Computed values

Compound  Symmetry  Case  Functional  Result
B2BaSe6Si  P1  -  DFT-HSE06  calculated smallest direct gap 3.275 eV
selenium oxydifluoride (SeOF2)  P1  under 2 GPa  optB88-vdW  calculated smallest direct gap 3.982 eV
AsGa2In2P3  R3m  -  DFT-r2SCAN  calculated smallest direct gap 0.309 eV
MgCd3SeTe3  R3m  -  DFT-HSE06  calculated smallest direct gap 1.640 eV
H6KRuY  F-43m  -  DFT-HSE06  calculated smallest direct gap 3.746 eV; shear modulus (Hill average) 32.48 GPa; Young's modulus (Hill average) 83.21 GPa; elastic constant C11 123.3 GPa; elastic constant C12 33.18 GPa; elastic constant C44 26.03 GPa
Al4AsP2Sb  P-42m  -  DFT-PBEsol  calculated smallest direct gap 0.455 eV
CdCu2S2Se2Sn  C2  +0.75% equibiaxial strain in (001)  DFT-HSE06  calculated smallest direct gap 0.923 eV; energy relative to the unstrained cell 0.683 meV/atom; mean in-plane stress, positive in tension 0.625 GPa
MgHg2ZnTe4  P3m1  +3.38% shear strain between [11-20] and [0001]  RS-DDH  calculated smallest direct gap 0.745 eV